Calculated properties

At the r2SCAN level, Al7Ca3Pt4 (C2/m, monoclinic) shows an adsorption energy of OOH by r2SCAN of 1.70 eV.
According to r2SCAN+rVV10, Pb3S4Sn (Pm-3m, cubic) has a formation energy of -0.61 eV/atom.
According to r2SCAN, N6ScTi5 (C2/m, monoclinic) has a density of 5.23 g/cm³, an energy above competing phases of 9 meV/atom, a cohesive energy of 6.66 eV/atom and a states at Fermi level of 0.36 per eV per atom.
According to GW (G0W0 from r2SCAN), AlGaS4Zn (I-4, tetragonal) (start: r²SCAN) has a calculated band gap of 4.62 eV.
At the r2SCAN+rVV10 level, Hf2N2O (P1, triclinic) shows a bulk modulus of 231 GPa.
At the r2SCAN level, Ba4CuO12W2Y (R-3m, rhombohedral) shows a bulk modulus of 126 GPa.
According to r2SCAN, the (113) surface of MnFe4 (Fmmm) has a surface energy of 2.26 J/m2.
At the r2SCAN+rVV10 level, SiC6P2H18Cl4 (10-1) (P21/c, monoclinic) shows a surface energy of 0.13 J/m2.
According to HSE06 with spin-orbit coupling, MgBeSn2As4 (I-4) has an excess of the least direct gap over the band gap by HSE06 with spin-orbit coupling of 0.00 eV and a narrowing of HSE06's band gap by spin-orbit coupling of 0.12 eV.
According to r2SCAN+rVV10, Bi2Se4Sn (R-3m, rhombohedral) has a shear modulus of 23 GPa and a Young's modulus of 56 GPa.
At the r2SCAN level, Ba7Bi2O2Pb (I4/mmm, tetragonal) shows a volume of 35.7 Å³/atom.
According to LDA, W3B2 (P4/mbm) has a shear modulus of 195 GPa and a Young's modulus of 497 GPa.
At the r2SCAN level, CdHg2S2Se (310) (Cm, monoclinic) shows a surface energy of 0.29 J/m2.
At the a hydrogen-like model (on r2SCAN's band mass) level, a silicon dopant on a gallium site in cubic AsGa (remark: a hydrogen-like estimate) shows a defect's donor level by HSE06, below the conduction-band bottom of 0.01 eV and a defect's deepest level by HSE06, from the nearer band edge of 0.01 eV.
At the BEEF-vdW, on RPBE's structures level, In3Mg2Zr (131) (Cmmm, orthorhombic) shows an adsorption energy of Cl by BEEF-vdW of -1.96 eV.
At the r2SCAN+U level, CrNa4O5 (I4, tetragonal) shows an energy of a vacancy of O in a face of 3.42 eV.
At the r2SCANh level, In3AsS2 (Immm) shows a calculated band gap of 0.00 eV.
According to PBE0, Al7Cu4O16Sb (P2/m, monoclinic) has a calculated band gap of 1.38 eV.
According to r2SCAN, 6H-IrO3Sr (C2/c, monoclinic) has a density of 8.57 g/cm³, an energy above competing phases of 37 meV/atom and a cohesive energy of 5.30 eV/atom.
According to r2SCAN, AgK (R-3m, rhombohedral) has a volume of 42.4 Å³/atom.
At the r2SCAN level, interstitial C in Hf5CN4 (R-3m) shows a change of the cell's net moment with one C atom added of 0.00 μB.
At the r2SCANh level, Ge23O48Sn (C2, monoclinic) shows a density of 4.31 g/cm³ and an energy above competing phases of 73 meV/atom.
At the the study of doping limits (r2SCAN+rVV10, against HSE06's band edges) level, ClH2Ho (R-3m, rhombohedral) shows a n-type doping limit below the conduction-band bottom of 0.33 eV, a p-type doping limit above the valence-band top of 0.32 eV and a lower doping limit of 0.32 eV.
At the r2SCAN level, C3N6Sc2 (R-3c, rhombohedral) shows a shear modulus of 32 GPa and a Young's modulus of 85 GPa.
At the r2SCAN+rVV10 level, the neutral silver vacancy in AgAlSSe (Cc, monoclinic) shows a change of the net moment by a vacancy of 0.00 μB.
According to r2SCAN+U, Bi3LaNi4O12 (P1, triclinic) has a calculated least direct gap of 1.01 eV.
According to r2SCAN+rVV10, PtN2 (Pa-3) has a magnetic moment of 0.00 μB/atom.
At the HSE06, as a correction to r2SCAN+rVV10 level, CdGaSSb (11-20) (R3m, rhombohedral) shows an ionisation energy by HSE06 of 5.03 eV and an electron affinity by HSE06 at the most stable face of 4.12 eV.
At the r2SCAN+U level, Mn2Sn3O8 (P63mc) shows a largest atomic moment of 4.21 μB, a magnetisation of 0.00 T and a lead of parallel spins over the best other order of -9 meV per magnetic atom.
According to r2SCANh, NaCu7Ga8O16 (C2/m) has a calculated band gap of 2.22 eV.
At the r2SCAN level, B2 MnNi (Pm-3m) shows a bulk modulus of 152 GPa.
At the r2SCAN level, the (001) surface of InAsSe (Pnma) (remark: on (001), next to In and Se) shows a barrier to splitting gaseous H2 in r2SCAN of 1.518 eV, an energy of H2's fragments side by side in r2SCAN of 1.39 eV and a transition-state energy for splitting H2 in r2SCAN of 1.52 eV.